When the initial uptake of Mo(CO)6 after the inhibitor hexafluoroacetylacetone (enol) (100 Pa; a layer with a one-molecule gap in each cell wherever it stays) on bare Mo(110) versus amorphous Si3N4 with 4.3 NH2 and 4.3 NH per nm² (precursor at 10 Pa) is calculated with transition-state theory on rev-vdW-DF2//r2SCAN+rVV10 (no better than guessing on published processes) (remark: this method missed its lab check on sticking probabilities; first steps on ideal surfaces, not a film's selectivity; one patch of a glass that a learned potential made; the slab has a lower form; this approach missed its lab check on selectivity; uptake on Mo(110) is rough), the log10 of the relative uptake rate on Mo(110) versus Si$_{3}$N$_{4}$ at 150 °C is 12.9, the log10 of the relative uptake rate on Mo(110) versus Si$_{3}$N$_{4}$ at 250 °C is 10.0 and the log10 of the relative uptake rate on Mo(110) versus Si$_{3}$N$_{4}$ at 350 °C is 8.0.